Relaxed structures from a DFT study of these cases:
- Si on Ga's site with added H near the interface of SiO2 on the polar faces of GaN
- Si on Ga's site near the interface of SiO2 on the polar faces of GaN

They can include metastable forms and reference structures, such as a clean host or a free molecule. Learned potentials proposed many of the starting structures, and made any amorphous part.

A periodic cell (Ga78H7N75O73Si34, charge +1, net moment 1 μB), relaxed in HSE06:
267
Lattice="11.4786 0 0 -0.4415 11.4701 0 0.483 -0.349 25.1699" pbc="T T T"
N 2.321 8.864 0.435
N 8.478 7.22 0.512
N 4.611 11.138 0.606
N 9.4 4.203 0.71
N 6.266 4.898 0.746
N 3.239 5.751 0.721
N 0.137 6.498 0.726
N 5.431 8.03 0.69
N 1.91 0.481 0.848
N 10.729 9.582 0.827
N 10.331 1.209 0.911
N 7.215 1.948 0.903
N 1.029 3.49 0.857
N 7.74 10.374 0.854
N 4.128 2.743 0.97
Ga 10.273 7.754 1.249
Ga 4.089 9.369 1.199
Ga 3.737 0.905 1.346
Ga 8.03 5.45 1.259
Ga 1.899 7.081 1.26
Ga 7.221 8.566 1.311
Ga 1.05 10.108 1.303
Ga 6.776 0.135 1.376
Ga 8.996 2.452 1.436
Ga 2.781 4.016 1.438
Ga 11.14 4.758 1.364
Ga 5.015 6.219 1.359
Ga 0.582 1.723 1.492
Ga 5.896 3.207 1.523
Ga 9.477 10.91 1.487
N 10.27 7.792 3.245
N 4.107 9.338 3.205
N 6.772 0.143 3.341
N 3.695 0.912 3.331
N 11.164 4.741 3.328
N 8.076 5.513 3.259
N 5.003 6.271 3.306
N 1.916 7.062 3.252
N 7.214 8.554 3.27
N 1.04 10.088 3.272
N 0.603 1.699 3.418
N 8.971 2.459 3.394
N 5.885 3.213 3.442
N 2.785 3.998 3.377
N 9.442 10.865 3.415
Ga 1.927 0.394 3.949
Ga 3.235 5.791 3.941
Ga 0.138 6.54 3.897
Ga 8.527 7.276 3.923
Ga 5.433 8.069 3.874
Ga 2.366 8.834 3.91
Ga 10.764 9.557 3.933
Ga 7.658 10.337 3.946
Ga 4.563 11.099 3.933
Ga 10.31 1.19 4.013
Ga 7.21 1.923 4
Ga 4.101 2.698 3.996
Ga 1.017 3.493 3.994
Ga 9.393 4.261 3.961
Ga 6.333 5.018 3.969
N 5.45 8.068 5.847
N 1.911 0.393 5.908
N 7.193 1.94 5.943
N 1.02 3.481 5.935
N 9.389 4.266 5.922
N 6.318 5.028 5.932
N 3.256 5.784 5.905
N 0.144 6.534 5.88
N 8.522 7.286 5.901
N 2.373 8.841 5.88
N 10.772 9.565 5.892
N 7.66 10.342 5.911
N 4.568 11.101 5.902
N 10.311 1.181 5.967
N 4.097 2.706 5.957
Ga 6.774 0.147 6.536
Ga 3.67 0.893 6.529
Ga 8.963 2.468 6.526
Ga 5.876 3.24 6.542
Ga 2.774 4.01 6.546
Ga 11.167 4.746 6.531
Ga 5.012 6.312 6.531
Ga 1.919 7.057 6.491
Ga 10.289 7.804 6.525
Ga 7.205 8.566 6.501
Ga 4.139 9.322 6.506
Ga 9.444 10.834 6.52
Ga 0.621 1.687 6.555
Ga 8.067 5.52 6.592
Ga 1.039 10.092 6.558
N 1.942 7.062 8.421
N 6.783 0.153 8.489
N 3.673 0.865 8.478
N 0.643 1.683 8.525
N 8.949 2.466 8.456
N 5.858 3.278 8.502
N 2.766 4.038 8.504
N 11.161 4.722 8.49
N 10.252 7.803 8.487
N 7.104 8.55 8.496
N 4.254 9.238 8.499
N 1.062 10.084 8.535
N 9.461 10.808 8.474
N 8.026 5.512 8.575
N 5.062 6.459 8.56
Ga 10.297 1.181 9
Ga 4.078 2.698 9.014
Ga 0.17 6.534 9.006
Ga 7.187 1.964 9.094
Ga 9.386 4.228 9.137
Ga 3.249 5.831 9.147
Si 5.492 8.111 9.06
Ga 7.692 10.372 9.121
Ga 4.583 11.106 9.128
Ga 1.933 0.388 9.219
Ga 1.005 3.474 9.172
Ga 8.504 7.284 9.187
Ga 2.391 8.796 9.153
Ga 10.781 9.543 9.193
Ga 6.256 5.023 9.277
N 5.592 8.215 10.832
N 10.273 1.198 10.875
N 4.008 2.691 10.895
N 0.231 6.519 10.874
N 7.169 1.933 11.033
N 9.361 4.215 11.078
N 3.23 5.767 11.053
H 5.391 7.269 11.137
N 2.409 8.796 11.056
N 7.784 10.391 11.057
N 4.564 11.127 11.057
N 8.506 7.26 11.159
N 10.801 9.481 11.226
N 1.943 0.386 11.274
N 0.934 3.428 11.309
N 6.163 4.908 11.337
Ga 6.806 0.139 11.645
Ga 8.947 2.408 11.649
Ga 2.757 3.957 11.615
Ga 11.106 4.859 11.635
Ga 9.571 10.918 11.647
Ga 3.771 0.976 11.696
Ga 0.456 1.539 11.736
Ga 5.749 3.006 11.695
Ga 10.352 7.598 11.664
Ga 7.999 5.445 11.795
Ga 1.92 7.033 11.753
Ga 7.323 8.666 11.797
Ga 4.138 9.344 11.818
Ga 1.126 9.999 11.897
Ga 4.634 5.59 12.405
H 3.579 4.241 13.06
O 10.606 6.069 13.066
O 10.978 0.339 13.165
O 4.871 2.017 13.175
H 1.766 6.854 13.27
O 6.699 -0.053 13.402
O 8.963 1.989 13.406
O 8.17 5.306 13.573
O 7.316 8.973 13.584
O 1.427 9.701 13.651
O 4.792 6.49 13.934
Si 9.825 0.915 14.234
Si 9.589 5.581 14.26
Si 7.047 10.391 14.342
O 8.508 11.09 14.688
Si 4.913 2.403 14.782
O 5.991 3.635 14.879
O 10.14 4.242 14.947
Si 2.316 9.495 14.966
O 3.496 10.62 14.964
O 3.029 8.05 15.08
O 3.433 2.898 15.218
O 2.789 5.442 15.305
Si 3.851 6.689 15.257
O 9.577 6.807 15.307
O 10.565 1.664 15.455
O 6.071 10.259 15.638
O 5.36 1.19 15.726
O 0.949 3.485 15.702
Si 10.858 3.187 15.935
Si 2.463 3.986 15.933
O 7.306 5.822 16.04
Si 4.698 11.064 15.96
Si 6.724 4.295 16.18
O 1.431 9.669 16.29
Si 8.46 6.912 16.461
O 7.859 3.279 16.699
O 4.697 6.757 16.661
O 8.116 8.482 16.675
O 10.412 9.85 16.86
O 5.58 4.408 17.321
O 10.301 3.324 17.461
O 2.658 4.068 17.506
Si 0.412 9.605 17.508
Si 8.943 9.619 17.502
O 4.235 10.782 17.477
O 8.014 10.928 17.687
Si 5.226 5.873 17.938
O 9.058 6.427 17.879
Si 8.775 3.166 18.043
O 0.499 8.166 18.274
O 0.804 10.797 18.545
O 6.564 6.369 18.743
O 8.533 1.778 18.805
Si 2.693 4.808 18.93
Si 4.828 -0.195 19.013
Si 7.946 0.288 18.998
O 4.036 5.717 19.009
O 9.32 9.177 19.018
O 8.324 4.313 19.101
O 1.41 5.773 19.131
Si 8.105 5.919 19.088
O 6.359 0.28 19.171
O 3.915 1.126 19.256
Si 0.964 7.274 19.55
O 2.766 3.591 19.962
O 3.97 10.031 19.988
Si 1.127 -0.191 20.092
O 2.265 7.977 20.197
Si 3.074 2.05 20.299
O 8.088 11.052 20.34
O 1.614 1.324 20.366
Si 9.371 10.08 20.368
O 8.593 6.568 20.472
O 10.628 11.078 20.521
O 11.214 7.128 20.619
Si 2.832 9.315 20.909
O 1.6 10.35 21.035
Si 9.758 7.341 21.287
O 9.429 8.917 21.471
O 3.972 2.184 21.635
O 5.354 0.05 22.341
O 3.235 8.885 22.429
Si 4.843 1.494 22.79
O 9.671 6.756 22.821
O 5.73 8.973 23.418
O 4.944 4.496 23.507
O 1.127 7.663 23.535
O 9.799 2.243 23.632
O 6.057 2.26 23.55
O 11.082 4.603 23.554
O 2.349 5.06 23.567
O 1.137 1.187 23.745
O 8.387 4.433 23.652
O 6.989 6.574 23.656
O 7.808 -0.24 23.822
O 4.293 6.927 23.816
Si 2.313 8.701 23.767
Ga 5.622 10.716 23.772
O 9.927 10.656 23.844
O 3.713 1.074 23.946
Ga 0.784 5.909 23.929
Si 8.544 7.054 23.939
O 8.326 8.64 23.851
O 1.71 10.215 23.868
Ga 6.624 4.015 23.954
Ga 10.871 0.9 24.099
Si 9.814 3.781 24.053
Si 3.798 5.398 24.091
Si 5.755 7.571 24.088
Si 2.342 0.294 24.258
Si 8.463 10.174 24.254
H 7.673 1.568 25.049
H 1.522 3.09 25.005
H 11.152 9.35 24.981
H 4.685 2.414 25.125

A periodic cell (Ga78H7N75O73Si34), relaxed in HSE06:
267
Lattice="11.4786 0 0 -0.4415 11.4701 0 0.483 -0.349 25.1699" pbc="T T T"
N 2.308 8.849 0.436
N 8.464 7.202 0.507
N 4.597 11.115 0.603
N 9.387 4.182 0.699
N 6.253 4.877 0.741
N 3.228 5.731 0.71
N 0.125 6.479 0.715
N 5.416 8.011 0.686
N 1.894 0.459 0.847
N 1.015 3.466 0.847
N 10.714 9.562 0.825
N 7.723 10.353 0.849
N 10.316 1.187 0.906
N 7.201 1.923 0.899
N 4.115 2.718 0.964
Ga 10.261 7.733 1.25
Ga 4.076 9.349 1.209
Ga 8.018 5.43 1.258
Ga 1.887 7.061 1.26
Ga 7.205 8.546 1.316
Ga 1.034 10.087 1.314
Ga 6.76 0.111 1.385
Ga 3.722 0.88 1.352
Ga 8.981 2.43 1.433
Ga 2.769 3.993 1.43
Ga 11.129 4.737 1.357
Ga 5.002 6.198 1.359
Ga 0.568 1.701 1.495
Ga 5.883 3.183 1.52
Ga 9.459 10.887 1.489
N 8.064 5.489 3.248
N 1.905 7.042 3.243
N 10.257 7.769 3.238
N 4.095 9.313 3.206
N 6.754 0.113 3.344
N 3.684 0.882 3.329
N 11.152 4.718 3.313
N 4.99 6.247 3.299
N 7.198 8.53 3.268
N 1.029 10.062 3.275
N 0.588 1.671 3.413
N 8.956 2.432 3.384
N 5.872 3.185 3.432
N 2.772 3.972 3.363
N 9.423 10.838 3.412
Ga 3.22 5.764 3.936
Ga 0.127 6.517 3.896
Ga 8.514 7.253 3.923
Ga 5.418 8.044 3.887
Ga 2.357 8.81 3.924
Ga 10.75 9.534 3.938
Ga 1.916 0.369 3.96
Ga 10.294 1.163 4.015
Ga 7.194 1.893 4.002
Ga 4.087 2.67 3.995
Ga 1.004 3.467 3.988
Ga 9.381 4.234 3.953
Ga 6.321 4.99 3.965
Ga 7.641 10.309 3.96
Ga 4.546 11.069 3.955
N 1.901 0.367 5.908
N 7.177 1.902 5.936
N 4.083 2.674 5.943
N 1.004 3.452 5.917
N 9.379 4.234 5.901
N 6.31 4.993 5.916
N 3.239 5.754 5.886
N 0.137 6.513 5.867
N 8.512 7.264 5.89
N 5.434 8.036 5.852
N 2.371 8.817 5.888
N 10.761 9.543 5.889
N 7.64 10.307 5.92
N 4.549 11.062 5.92
N 10.291 1.149 5.959
Ga 8.944 2.439 6.524
Ga 5.861 3.204 6.54
Ga 2.758 3.98 6.54
Ga 11.157 4.721 6.52
Ga 4.995 6.268 6.524
Ga 1.914 7.032 6.501
Ga 10.281 7.78 6.523
Ga 7.187 8.528 6.52
Ga 9.425 10.803 6.529
Ga 6.753 0.116 6.562
Ga 3.658 0.87 6.554
Ga 0.602 1.659 6.553
Ga 8.063 5.492 6.576
Ga 4.134 9.283 6.559
Ga 1.032 10.065 6.572
N 8.923 2.439 8.445
N 1.943 7.042 8.42
N 6.756 0.119 8.506
N 3.66 0.851 8.495
N 0.611 1.654 8.504
N 5.843 3.238 8.483
N 2.742 4.008 8.476
N 11.151 4.705 8.459
N 8.04 5.489 8.537
N 5.044 6.379 8.517
N 10.252 7.787 8.475
N 7.088 8.491 8.515
N 1.054 10.06 8.534
N 9.431 10.774 8.477
N 4.268 9.174 8.563
Ga 10.268 1.153 8.993
Ga 4.058 2.699 9.044
Ga 0.17 6.513 8.993
Ga 7.162 1.936 9.115
Ga 9.386 4.2 9.119
Si 5.491 7.991 9.087
Ga 7.657 10.334 9.138
Ga 1.911 0.372 9.21
Ga 0.987 3.449 9.172
Ga 6.283 4.977 9.236
Ga 3.218 5.779 9.159
Ga 8.515 7.253 9.183
Ga 2.383 8.771 9.221
Ga 10.771 9.525 9.198
Ga 4.556 11.07 9.199
N 10.224 1.174 10.866
N 3.979 2.788 10.922
N 0.23 6.505 10.853
N 5.636 7.876 10.872
N 7.139 1.961 11.049
N 9.365 4.198 11.053
N 3.233 5.77 11.067
N 8.53 7.253 11.146
N 2.361 8.808 11.093
N 7.72 10.367 11.067
N 4.517 11.2 11.096
N 1.906 0.405 11.246
N 0.895 3.422 11.188
N 6.231 4.928 11.236
H 4.9 8.515 11.174
N 10.764 9.481 11.231
Ga 3.729 1.059 11.644
Ga 8.92 2.405 11.646
Ga 11.111 4.84 11.592
Ga 10.366 7.585 11.648
Ga 9.522 10.905 11.649
Ga 6.747 0.159 11.654
Ga 0.425 1.563 11.677
Ga 5.721 3.091 11.712
Ga 2.707 4.008 11.767
Ga 8.032 5.435 11.757
Ga 1.917 7.051 11.761
Ga 7.305 8.619 11.804
Ga 4.914 6.213 11.911
Ga 1.092 10.012 11.868
Ga 3.94 9.605 12.504
O 10.626 6.046 13.044
O 10.965 0.331 13.15
O 4.893 2.103 13.196
H 2.722 3.958 13.296
H 1.695 6.877 13.272
O 6.736 -0.024 13.421
O 8.987 2.019 13.413
O 8.186 5.326 13.548
O 7.365 8.987 13.587
O 1.546 9.804 13.641
O 4.774 6.469 13.722
Si 9.843 0.933 14.228
Si 9.605 5.591 14.238
Si 7.08 10.404 14.341
O 8.527 11.115 14.718
Si 4.97 2.434 14.801
O 6.066 3.646 14.899
O 10.141 4.267 14.969
O 3.098 8.059 15.043
Si 2.359 9.494 14.994
Si 3.936 6.68 15.098
O 3.494 10.659 15.102
O 3.515 2.898 15.332
O 2.861 5.46 15.271
O 9.615 6.84 15.27
O 10.603 1.685 15.441
O 6.104 10.253 15.639
O 5.439 1.205 15.729
O 0.987 3.513 15.659
Si 10.903 3.208 15.917
Si 2.503 4.02 15.906
Si 4.766 11.093 16.005
O 7.403 5.804 16.052
Si 6.796 4.286 16.193
O 1.421 9.579 16.286
Si 8.528 6.931 16.45
O 4.829 6.74 16.496
O 7.915 3.256 16.723
O 8.161 8.498 16.682
O 10.434 9.893 16.904
O 5.651 4.418 17.335
O 10.368 3.338 17.459
O 2.618 4.139 17.491
Si 0.434 9.602 17.528
Si 8.96 9.639 17.526
O 4.364 10.811 17.54
O 8.027 10.945 17.731
Si 5.291 5.922 17.84
O 9.138 6.463 17.872
Si 8.848 3.185 18.052
O 0.492 8.178 18.319
O 0.888 10.801 18.536
O 6.62 6.419 18.68
O 8.624 1.806 18.845
Si 2.756 4.875 18.899
O 4.072 5.828 18.891
Si 8.012 0.327 19.049
O 9.332 9.188 19.042
Si 4.914 -0.164 19.071
O 8.382 4.351 19.087
Si 8.152 5.958 19.058
O 1.472 5.813 19.198
O 6.431 0.343 19.27
O 3.978 1.143 19.285
Si 0.989 7.304 19.593
O 2.916 3.656 19.93
O 4.051 10.044 20.026
Si 1.198 -0.135 20.065
O 2.264 8.061 20.23
O 1.638 1.408 20.282
Si 3.121 2.1 20.28
Si 9.435 10.095 20.385
O 8.17 11.09 20.384
O 8.611 6.607 20.455
O 10.708 11.078 20.504
O 11.24 7.123 20.657
Si 2.879 9.378 20.938
O 1.705 10.481 21.047
Si 9.776 7.351 21.297
O 9.491 8.935 21.491
O 3.953 2.191 21.661
O 5.35 0.043 22.343
O 3.246 8.921 22.461
Si 4.825 1.479 22.8
O 9.66 6.745 22.821
O 5.732 8.956 23.413
O 4.94 4.492 23.492
O 11.069 4.589 23.544
O 1.138 7.637 23.517
O 6.034 2.245 23.569
O 9.792 2.227 23.617
O 8.373 4.409 23.638
O 2.343 5.037 23.557
O 1.123 1.171 23.74
O 6.979 6.559 23.654
O 7.792 -0.256 23.816
O 4.279 6.915 23.807
O 8.318 8.627 23.839
Si 2.303 8.691 23.778
O 9.911 10.643 23.838
Ga 5.606 10.697 23.777
O 3.696 1.036 23.946
Ga 0.778 5.888 23.923
Si 8.533 7.042 23.938
O 1.66 10.19 23.876
Si 9.801 3.764 24.045
Ga 6.612 4.001 23.957
Ga 10.857 0.884 24.101
Si 3.789 5.383 24.084
Si 5.743 7.555 24.086
Si 2.319 0.269 24.259
Si 8.447 10.16 24.252
H 7.656 1.538 25.045
H 1.508 3.06 24.996
H 11.142 9.335 24.981
H 4.679 2.383 25.12

A periodic cell (Ga78H7N75O73Si34), relaxed in HSE06:
267
Lattice="11.4786 0 0 -0.4415 11.4701 0 0.483 -0.349 25.1699" pbc="T T T"
N 2.308 8.861 0.446
N 8.463 7.217 0.51
N 4.597 11.127 0.617
N 9.384 4.196 0.707
N 6.251 4.89 0.749
N 3.224 5.743 0.722
N 0.123 6.493 0.726
N 5.414 8.023 0.696
N 10.716 9.577 0.835
N 1.897 0.47 0.86
N 10.316 1.2 0.915
N 7.198 1.935 0.908
N 1.013 3.478 0.856
N 7.722 10.367 0.857
N 4.113 2.728 0.975
Ga 4.075 9.361 1.223
Ga 8.015 5.446 1.266
Ga 1.884 7.075 1.272
Ga 10.258 7.748 1.259
Ga 7.203 8.559 1.325
Ga 1.035 10.098 1.328
Ga 6.758 0.124 1.4
Ga 3.724 0.891 1.371
Ga 8.979 2.443 1.441
Ga 2.767 4.003 1.439
Ga 11.127 4.75 1.365
Ga 5 6.211 1.371
Ga 0.567 1.713 1.505
Ga 5.881 3.197 1.53
Ga 9.459 10.9 1.499
N 10.251 7.785 3.246
N 4.091 9.328 3.22
N 3.684 0.893 3.349
N 11.151 4.732 3.32
N 8.059 5.506 3.256
N 4.984 6.264 3.309
N 1.898 7.059 3.256
N 7.192 8.547 3.275
N 1.029 10.074 3.292
N 6.75 0.129 3.359
N 0.586 1.683 3.424
N 8.953 2.444 3.39
N 5.869 3.201 3.441
N 2.769 3.982 3.371
N 9.423 10.852 3.422
Ga 3.212 5.777 3.942
Ga 0.118 6.532 3.905
Ga 8.506 7.272 3.935
Ga 5.414 8.059 3.904
Ga 2.358 8.823 3.945
Ga 1.914 0.383 3.973
Ga 10.291 1.178 4.026
Ga 7.191 1.912 4.013
Ga 4.087 2.686 4.009
Ga 1.001 3.481 3.998
Ga 9.378 4.248 3.956
Ga 6.314 5.008 3.978
Ga 10.747 9.546 3.952
Ga 7.64 10.325 3.97
Ga 4.546 11.077 3.979
N 1.901 0.381 5.925
N 7.172 1.928 5.948
N 0.999 3.464 5.928
N 9.376 4.246 5.899
N 6.296 5.018 5.924
N 3.218 5.764 5.885
N 0.118 6.529 5.876
N 8.498 7.291 5.898
N 5.43 8.054 5.864
N 2.375 8.828 5.916
N 10.757 9.557 5.905
N 7.64 10.333 5.924
N 10.29 1.166 5.971
N 4.083 2.69 5.958
N 4.551 11.07 5.951
Ga 8.942 2.458 6.533
Ga 2.753 3.993 6.55
Ga 11.148 4.734 6.526
Ga 4.969 6.293 6.54
Ga 1.897 7.037 6.501
Ga 10.261 7.795 6.545
Ga 7.172 8.56 6.548
Ga 9.422 10.82 6.542
Ga 6.761 0.141 6.567
Ga 3.66 0.886 6.562
Ga 0.6 1.672 6.564
Ga 5.859 3.235 6.564
Ga 8.059 5.511 6.572
Ga 4.146 9.281 6.616
Ga 1.028 10.078 6.578
N 1.9 7.041 8.425
N 6.77 0.163 8.52
N 3.668 0.867 8.512
N 0.618 1.659 8.521
N 8.927 2.448 8.458
N 5.846 3.278 8.509
N 2.732 4.007 8.489
N 11.149 4.711 8.469
N 8.062 5.488 8.509
N 4.942 6.38 8.5
N 10.224 7.8 8.498
N 7.094 8.586 8.519
N 9.437 10.798 8.492
N 4.282 9.167 8.637
N 1.051 10.072 8.552
Ga 10.271 1.168 9.005
Ga 0.129 6.525 8.998
Ga 7.159 1.98 9.125
Ga 4.068 2.723 9.057
Ga 9.379 4.216 9.113
Ga 2.375 8.763 9.141
Ga 4.581 11.089 9.124
Ga 1.921 0.385 9.225
Ga 0.983 3.458 9.177
Ga 3.192 5.783 9.155
Ga 8.443 7.268 9.214
Ga 10.759 9.531 9.203
Ga 7.663 10.36 9.152
Ga 6.276 5.074 9.252
Si 5.613 7.872 9.281
H 6.642 6.837 9.91
N 10.229 1.19 10.88
N 3.981 2.763 10.937
N 0.216 6.525 10.864
N 7.121 1.965 11.071
N 9.348 4.215 11.054
N 3.223 5.776 11.076
N 5.436 8.103 11.124
N 2.349 8.808 11.084
N 7.734 10.375 11.098
N 4.529 11.172 11.1
N 0.894 3.434 11.197
N 8.53 7.287 11.205
N 10.79 9.497 11.239
N 1.927 0.411 11.278
N 6.201 4.943 11.283
Ga 4.091 9.376 11.433
Ga 8.917 2.424 11.65
Ga 11.096 4.845 11.596
Ga 6.796 0.172 11.686
Ga 3.739 1.059 11.725
Ga 0.432 1.579 11.683
Ga 5.711 3.119 11.726
Ga 10.357 7.608 11.671
Ga 9.535 10.914 11.657
Ga 2.714 4.006 11.768
Ga 8.011 5.458 11.77
Ga 1.889 7.003 11.771
Ga 4.904 6.271 11.937
Ga 7.264 8.627 11.857
Ga 1.083 10.044 11.916
O 10.643 6.023 13.062
O 10.961 0.333 13.163
O 4.86 2.053 13.2
H 2.736 3.957 13.298
H 1.684 6.937 13.286
O 6.647 -0.117 13.431
O 8.953 1.996 13.411
O 8.192 5.296 13.556
O 7.334 8.957 13.647
O 1.473 9.769 13.658
O 4.769 6.45 13.753
Si 9.827 0.927 14.23
Si 9.609 5.569 14.242
Si 7.056 10.38 14.376
O 8.5 11.114 14.705
Si 4.939 2.421 14.804
O 6.041 3.63 14.88
O 10.13 4.245 14.979
O 3.113 8.067 14.957
Si 2.367 9.496 14.953
O 3.544 10.624 14.967
Si 3.915 6.676 15.109
O 3.489 2.903 15.324
O 2.824 5.469 15.288
O 9.613 6.82 15.271
O 10.581 1.671 15.45
O 5.404 1.197 15.735
O 0.97 3.498 15.681
O 6.103 10.26 15.693
Si 10.884 3.192 15.933
Si 2.48 4.02 15.917
O 7.366 5.822 16.031
Si 4.732 11.078 15.975
Si 6.769 4.298 16.167
O 1.505 9.6 16.301
Si 8.513 6.926 16.436
O 4.783 6.76 16.517
O 7.893 3.279 16.705
O 8.178 8.501 16.665
O 10.479 9.859 16.858
O 5.62 4.428 17.305
O 10.34 3.321 17.47
O 2.613 4.128 17.499
Si 0.472 9.592 17.511
Si 9.004 9.634 17.493
O 4.244 10.797 17.488
O 8.09 10.954 17.685
Si 5.265 5.923 17.843
O 9.11 6.449 17.86
Si 8.811 3.185 18.045
O 0.524 8.164 18.295
O 0.878 10.792 18.537
O 6.597 6.416 18.676
O 8.559 1.804 18.823
Si 2.742 4.862 18.911
O 4.058 5.814 18.905
Si 4.873 -0.191 19.021
Si 7.999 0.303 18.994
O 9.371 9.193 19.013
O 8.351 4.347 19.087
Si 8.128 5.954 19.053
O 6.412 0.26 19.16
O 1.454 5.795 19.204
O 3.984 1.142 19.275
Si 0.983 7.294 19.587
O 2.902 3.642 19.937
O 4.017 10.036 20.002
Si 1.184 -0.146 20.066
O 2.258 8.036 20.239
O 1.644 1.39 20.287
Si 3.123 2.087 20.28
O 8.146 11.075 20.338
O 8.594 6.61 20.445
Si 9.425 10.099 20.361
O 10.688 11.093 20.5
O 11.22 7.134 20.638
Si 2.863 9.364 20.936
O 1.674 10.451 21.048
Si 9.758 7.358 21.286
O 9.464 8.941 21.471
O 3.96 2.186 21.656
O 5.35 0.045 22.352
O 3.242 8.921 22.459
Si 4.829 1.484 22.804
O 9.646 6.758 22.811
O 5.727 8.968 23.426
O 4.935 4.5 23.505
O 1.135 7.652 23.527
O 9.798 2.242 23.624
O 6.037 2.254 23.568
O 8.369 4.419 23.645
O 11.061 4.611 23.552
O 2.339 5.049 23.567
O 6.976 6.574 23.661
O 7.792 -0.242 23.823
O 1.126 1.182 23.752
O 4.276 6.925 23.818
O 8.319 8.643 23.842
Si 2.306 8.701 23.785
Ga 5.607 10.709 23.792
O 9.912 10.657 23.845
Ga 0.777 5.903 23.935
Si 8.529 7.058 23.941
O 1.674 10.205 23.882
O 3.699 1.053 23.953
Ga 6.609 4.01 23.966
Ga 10.86 0.897 24.11
Si 9.799 3.779 24.053
Si 3.785 5.394 24.096
Si 5.739 7.567 24.098
Si 2.324 0.282 24.271
Si 8.448 10.174 24.26
H 1.506 3.07 25.005
H 11.145 9.35 24.991
H 7.652 1.547 25.054
H 4.673 2.387 25.131
